Simulation summary

Calculations on the LaH(NH2) + H channel of gas-phase LaH2(NH2) dissociation with r²SCAN-D4//ωB97X-D3(BJ) (remark: not checked against measurements) yield a bond dissociation energy at 0 K of 2.85 eV.
With HSE06, we obtain for C on Be's site in wurtzite BeO in P63mc a distance from the C atom to its nearest neighbour, O (charge +2) of 1.41 Å, a displacement of the C atom from the lattice site (charge +2) of 0.00 Å, a distance from the C atom to its nearest neighbour, O (charge 0) of 1.45 Å, a displacement of the C atom from the lattice site (charge 0) of 0.88 Å, a distance from the C atom to its nearest neighbour, O (charge -2) of 1.26 Å and a displacement of the C atom from the lattice site (charge -2) of 1.72 Å.